Calculated properties

When C2H6(ads) → C2H5(ads) + H(ads) on Al-terminated D023-ZrAl3(110) is calculated with harmonic transition-state theory on optB88-vdW//rev-vdW-DF2 (remark: the same calculation in rev-vdW-DF2 missed its lab check on barriers), the 200 °C forward rate constant, log10(k/s⁻¹) is -1.9, the 300 °C forward rate constant, log10(k/s⁻¹) is 0.4, the 400 °C forward rate constant, log10(k/s⁻¹) is 2.0, the log10 of the reverse rate constant in s⁻¹ at 300 °C, per site at unit coverages is 2.2 and the log10 of the probability of reaction per surface impingement from the gas at 300 °C is -11.2.
When an ordered monolayer of the carboxylic acid C7H5F9O2 (R-COOH → RCOO* + ½ H2, R = 1H,1H,2H,2H-perfluorohexyl) on pristine Rh(111) (surface density 3.22 molecules per nm², 2 in each cell) is calculated with rev-vdW-DF2 (remark: this kind of calculation missed its lab check), the molecular layer thickness, taken as the vertical distance from the uncoated surface's top atom to the layer's top atom, H not counted is 9.9 Å.
We ran ωB97M-V/SMD//B3LYP-D4 on the fourth transition state in the aqueous cleavage of the Si-O bond of SiF3-OSn(OH)3 (a cluster model of a silicate of Sn) by HF (3 further explicit waters, etchant at 1 mol/L, associative path; at this point: Si-O breaks and H transfer) and found that its Si-O WBO (bond to leaving group) is 0.08, its IAO partial charge of the central Si is 2.04 e and its IAO partial charge of the leaving oxygen atom is -0.91 e.
We ran harmonic transition-state theory on rev-vdW-DF2 on Ni(CH2CHCH2)2(ads) → Ni(CH2CHCH2)(CH2CCH2)(ads) + H(ads) on Si-terminated NiSi2(111), CH2CHCH2-precovered at 5.2 nm⁻² (A = 1.15 nm²) (remark: this method missed its lab check on clean surfaces' barriers; the surface itself rearranges; it may split as it lands; the layer has a lower arrangement that the search missed; the search may have missed a lower arrangement of the layer; may be too fast, as any rise to the separated fragments isn't counted) and found that its 200 °C forward rate constant, log10(k/s⁻¹) is -14.5, its 300 °C forward rate constant, log10(k/s⁻¹) is -10.0 and its 400 °C forward rate constant, log10(k/s⁻¹) is -6.8.
We ran ωB97X-D3(BJ) on gaseous Ru(PF3)5⁺ (doublet, cation of: pentakis(trifluorophosphine)ruthenium) and found that its stockholder (Hirshfeld) charge on Ru is 0.00 e, its least positive Hirshfeld charge on one trifluorophosphine ligand is 0.16 e, its most positive Hirshfeld charge on one trifluorophosphine ligand is 0.21 e, its Hirshfeld Nα − Nβ for the Ru atom is 0.60, its lowest Hirshfeld spin population on one trifluorophosphine ligand is 0.07 and its highest Hirshfeld spin population on one trifluorophosphine ligand is 0.09.
When gaseous TaI3 (name: tantalum triiodide) is calculated with binary-encounter-Bethe (BEB) theory on G0W0 levels//ωB97X-D3(BJ) (remark: not checked against measurements; a ground state's spin is unsure), the total cross section for ionization by electron impact at 8 eV is 0.122 Å², the total cross section for ionization by electron impact at 10 eV is 0.631 Å², the total cross section for ionization by electron impact at 12 eV is 2.96 Å², the total cross section for ionization by electron impact at 15 eV is 7.58 Å², the total cross section for ionization by electron impact at 20 eV is 13.2 Å² and the total cross section for ionization by electron impact at 30 eV is 19.3 Å².
We ran LC-ωPBE-D3(BJ)/SMD//B3LYP-D4 with no outer waters on the equilibrium [MoO3(OH)]⁻ + C7H6O3 ⇌ [MoO2(C7H4O3)(OH)(H2O)]⁻ in aqueous solution (ligand, in any protonation state: salicylate) (remark: not checked against measurements, and ωB97M-V/SMD's mean absolute error on binding constants is 9.3 log units) and found that its common logarithm of the reaction equilibrium constant at 25 °C is -2.3.
When chlorine replacing antimony (Cl_Sb) in ordered Ga0.5Al0.5Sb (P-4m2) (chemically ordered alloy) is calculated with r2SCAN+rVV10, the nearest-neighbour distance dNN of Cl (neighbour: Al), charge 0 is 2.36 Å, the off-center displacement of Cl (charge state 0) is 1.17 Å, the nearest-neighbour distance dNN of Cl (neighbour: Al), charge -1 is 2.35 Å and the off-center displacement of Cl (charge state -1) is 1.27 Å.
When the boron-sulfur pair (B_Al–S_N) in w-AlN (charge 0, spin 1/2, about Cs symmetry, nucleus: Al with 4 N at 1.86 to 1.90 Å, 4.81 Å from the atom with the most spin, mean of 2 alike) is calculated with DFT-HSE06 (remark: this charge is never the stable one), the ²⁷Al nuclear quadrupole coupling constant (NQCC) is 2.28 MHz, the EFG asymmetry (Vxx − Vyy)/Vzz is 0.78, the spin density integrated over the atom's Voronoi cell is 0.005 electrons, the PAW-sphere s spin population of the atom is 0.003 electrons and the site-projected net spin of p character (PAW sphere) is 0.002 electrons.
We ran LAK on r2SCAN geometries on a Zn atom (bonded to 3 O; to 4 O without the defect; 2.71 Å from the defect) at an O vacancy holding one H (charge +1; as H on metal; the missing O was bonded to 4 Zn; nearest metals Zn at 1.8 Å, Zn at 2.1 Å, Zn at 2.7 Å, Zn at 2.8 Å and Ga at 3.5 Å) in amorphous In-Ga-Zn-O (In:Ga:Zn = 1:3:6) (remark: such values missed their lab check; a learned potential made the glass) and found that its nuclear quadrupole coupling constant C_Q of ⁶⁷Zn is 51.0 MHz.
When a Ga atom (bonded to 5 O; 3.72 Å from the defect) at an O vacancy (charge 0; the missing O was bonded to 2 Ga and 2 Zn; nearest metals Zn at 1.5 Å, Ga at 1.5 Å, Zn at 2.3 Å, Ga at 2.3 Å and Ga at 3.5 Å) in amorphous In-Ga-Zn-O (In:Ga:Zn = 1:3:2) is calculated with DFT-r2SCAN (remark: not checked against measurements; a learned potential made the glass; with the core hole its sign may differ), the initial-state Ga 1s core-level shift (CLS) from the mean Ga binding energy in the defect-free film is 0.05 eV and the initial-state Ga 1s core-level shift (CLS) from the same atom's binding energy in the pristine structure is 0.04 eV.
When ZrN (Fm-3m) ((110)[1-10] shear at a constant hydrostatic pressure of 4 GPa, other stress components relaxed, stress and strain relative to the hydrostatic state) is calculated with DFT-r2SCAN, the enthalpy per atom relative to the unsheared state at a shear strain of 1.4% is 1.6 meV per atom, the enthalpy per atom relative to the unsheared state at a shear strain of 3.5% is 10.2 meV per atom, the enthalpy per atom relative to the unsheared state at a shear strain of 7% is 40.9 meV per atom and the enthalpy per atom relative to the unsheared state at a shear strain of 10.5% is 90.3 meV per atom.
We ran DFT-r2SCAN on W5Si3 (I4/mcm) (in the W5Si3 structure) and found that its lattice parameter along the a axis is 9.614 Å and its unit-cell parameter c is 4.937 Å. In the lab, W5Si3 (I4/mcm) shows a = 9.56 Å (tetragonal).
When gaseous Ti(GeH3)(NMe2)3 (name: tris(dimethylamido)(germyl)titanium) is calculated with G0W0@ωB97X-D3(BJ)//ωB97X-D3(BJ) (remark: not checked against measurements), the binding energy of occupied level 1 counted down from the HOMO, degenerate levels counted once is 8.1 eV, the binding energy of occupied level 2 counted down from the HOMO, degenerate levels counted once is 8.6 eV, the binding energy of occupied level 3 counted down from the HOMO, degenerate levels counted once is 10.8 eV, the binding energy of occupied level 4 counted down from the HOMO, degenerate levels counted once is 11.3 eV, the binding energy of occupied level 5 counted down from the HOMO, degenerate levels counted once is 11.4 eV and the binding energy of occupied level 6 counted down from the HOMO, degenerate levels counted once is 13.2 eV.
When polar orthorhombic (Pca21) HfO2 with Tb on 12.5% of the cation sites and compensating vacancies on 3.12% of the O sites (stress-free, one quasi-random Hf28Tb4O62 cell, uniform polarization reversal with oxygen crossing the cation planes, through Pbcm) is calculated with r2SCAN+rVV10 (remark: 4f levels left out), the transition-state volume per cation is 33.45 Å3 and the computed bandgap (at the transition state) is 3.78 eV.
We ran DFT-r2SCAN on a Zn atom (bonded to 4 O; 3.45 Å from the defect) at an O vacancy with one H 2.9 Å away (charge -1; as H on metal; the missing O was bonded to 1 In and 3 Zn; the metals nearest to the vacant site are Zn at 1.5 Å, Zn at 1.6 Å, Zn at 1.9 Å, In at 2.7 Å and In at 2.9 Å) in amorphous indium zinc oxide with an atomic In:Zn ratio of 1:2 (remark: such values missed their lab check; a learned potential made the glass; metals trap two of the electrons, and in HSE06 such forms are almost never as stable as charge +1) and found that its nuclear quadrupole coupling constant C_Q of ⁶⁷Zn is -11.1 MHz and its electric-field-gradient (EFG) asymmetry η is 0.44.